We ran HSE06-D3(BJ)//r2SCAN+rVV10 on trichloro(cyclopentadienyl)hafnium adsorbed on a full inhibitor layer of (dimethylamino)trimethylsilane (bound by SiMe3(NMe2) + H* → SiC3H9* + C2H7N; 2.8 per nm²) on a-SiO2 (4.1 OH/nm²) (simulation cell cross-section 1.45 nm²) (remark: not checked against measurements; one patch of a glass that a learned potential made; the slab has a lower form) and found that its ΔE_ads for the molecularly adsorbed state (negative = stable) is -0.66 eV.

When HfI4 adsorbed on a full inhibitor layer of trimethoxy(propyl)silane (bound by Si(nPr)(OMe)3 + H* → SiC5H13O2* + CH4O; 2.5 per nm²) on a-HfO2 (6.7 OH/nm²) (simulation cell cross-section 1.19 nm²) is calculated with HSE06-D3(BJ)//r2SCAN+rVV10 (remark: not checked against measurements; one patch of a glass that a learned potential made), the ΔE_ads for the molecularly adsorbed state (negative = stable) is -0.78 eV.

We ran rev-vdW-DF2//r2SCAN+rVV10 on (dimethylamino)trimethylsilane adsorbed on Si(100)-(2×1), with one NH2 and one H on each dimer, and every NH2 on the same side of the row (1.18 nm² cell) (remark: not checked against measurements) and found that its ΔE_ads for the molecularly adsorbed state (negative = stable) is -0.49 eV.

When HfCl4 adsorbed on a full inhibitor layer of methanethiol (bound by MeSH → CH3S* + ½ H2; 6.1 per nm²), less one molecule per cell, on Cu (111), bare (simulation cell cross-section 1.48 nm²) is calculated with optB88-vdW//r2SCAN+rVV10 (remark: not checked against measurements; the inhibitors move aside, over an unknown barrier), the ΔE_ads for the molecularly adsorbed state (negative = stable) is -1.72 eV.

We ran r2SCAN+rVV10 on tricarbonyl(2,3-dimethylbutadiene)ruthenium adsorbed on a full inhibitor layer of butanal (bound by butanal → C4H7O* + ½ H2; 3.8 per nm²), less one molecule per cell, on bare Ru(0001) (1.57 nm² cell) (remark: not checked against measurements; it binds more strongly between the inhibitors) and found that its ΔE_ads for the molecularly adsorbed state (negative = stable) is -1.21 eV.

When MoCl5 adsorbed on a full inhibitor layer of acetic acid (bound by AcOH + OH* → C2H3O2* + H2O; 4.1 per nm²), less one molecule per cell, on a-TiO2 (4.1 OH/nm²) (simulation cell cross-section 1.46 nm²) is calculated with HSE06-D3(BJ)//r2SCAN+rVV10 (remark: not checked against measurements; one patch of a glass that a learned potential made), the ΔE_ads for the molecularly adsorbed state (negative = stable) is -1.38 eV.

When MoO2Cl2 adsorbed on a full inhibitor layer of butanoic acid (bound by nPrCOOH + OH* → C4H7O2* + H2O; 4.5 per nm²) on a-Al2O3 (7.2 OH/nm²) (simulation cell cross-section 1.11 nm²) is calculated with HSE06-D3(BJ)//r2SCAN+rVV10 (remark: not checked against measurements; one patch of a glass that a learned potential made; the slab has a lower form), the ΔE_ads for the molecularly adsorbed state (negative = stable) is -0.54 eV.

We ran r2SCAN+rVV10 on tetrakis(dimethylamido)hafnium adsorbed on a full inhibitor layer of butylamine (bound by BuNH2 → C4H10N* + ½ H2; 6.1 per nm²), less one molecule per cell, on W (110), bare (simulation cell cross-section 1.48 nm²) (remark: not checked against measurements) and found that its ΔE_ads for the molecularly adsorbed state (negative = stable) is -0.63 eV.

We ran HSE06-D3(BJ)//r2SCAN+rVV10 on H2 adsorbed on a full inhibitor layer of 3-hexyne (bound by hexyne + H* → C6H11*; 2.8 per nm²) on Cu2O(100) model of the Cu native oxide, with 5.6 bridging OH sites per nm² (simulation cell cross-section 1.43 nm²) (remark: r2SCAN+rVV10 missed its lab check on layers' densities and losses) and found that its ΔE_ads for the molecularly adsorbed state (negative = stable) is -0.05 eV.

We ran r2SCAN+rVV10 on H2 adsorbed on amorphous Ta2O5 with 4.7 OH per nm², carrying the product of O-H* + Ru(tmm)(CO)3 → O-Ru(CO)3(tmm·H)* (1.27 nm² cell) (remark: not checked against measurements; one patch of a glass that a learned potential made; the slab has a lower form) and found that its ΔE_ads for the molecularly adsorbed state (negative = stable) is -0.30 eV.

When MoO2Cl2 adsorbed on a full inhibitor layer of aniline (bound by aniline + OH* → C6H6N* + H2O; 2.3 per nm²) on hydroxylated m-ZrO2(-111) surface (4.5 bridging OH/nm²) (simulation cell cross-section 1.33 nm²) is calculated with HSE06-D3(BJ)//r2SCAN+rVV10 (remark: not checked against measurements), the ΔE_ads for the molecularly adsorbed state (negative = stable) is -2.31 eV.

We ran r2SCAN+rVV10 on MoO2Cl2 adsorbed on a full inhibitor layer of CF3COOH (bound by CF3COOH → C2OF3* + O* + ½ H2; 3.9 per nm²), less one molecule per cell, on Mo (110), bare (simulation cell cross-section 1.54 nm²) (remark: not checked against measurements) and found that its ΔE_ads for the molecularly adsorbed state (negative = stable) is -2.31 eV.

We ran r2SCAN+rVV10 on MoO2Cl2 adsorbed on a full inhibitor layer of 1-hexyne (bound by BuCCH → C6H9* + ½ H2; 5.6 per nm²), less one molecule per cell, on clean TiN (100) facet (simulation cell cross-section 1.78 nm²) (remark: not checked against measurements; it binds more strongly between the inhibitors) and found that its ΔE_ads for the molecularly adsorbed state (negative = stable) is -0.69 eV.

When MoO2Cl2 adsorbed on a full inhibitor layer of pinacolborane (bound by HBpin + H* → BC6H12O2* + H2; 1.7 per nm²), less one molecule per cell, on amorphous Si3N4 surface with 4.3 NH2 nm⁻² and 4.3 NH nm⁻² (simulation cell cross-section 1.16 nm²) is calculated with r2SCAN+rVV10 (remark: not checked against measurements; one patch of a glass that a learned potential made; the slab has a lower form), the ΔE_ads for the molecularly adsorbed state (negative = stable) is -1.47 eV.

We ran optB88-vdW//r2SCAN+rVV10 on tricarbonyl(2,3-dimethylbutadiene)ruthenium adsorbed on (0001) surface of wurtzite CoO bearing 5.7 bridging OH groups per square nanometre, representing cobalt native oxide (simulation cell cross-section 1.40 nm²) (remark: not checked against measurements; this method nearly closes the oxide's gap) and found that its ΔE_ads for the molecularly adsorbed state (negative = stable) is -0.76 eV.